DFT results

At the r2SCAN level, a (100)-cut slab of Sc2AlN3 (about 11 Å thick ({211} on the underlying cubic axes), with Ga for the outermost Sc) shows a density of states within about 0.2 eV of the Fermi level of 0.376 states/eV per atom.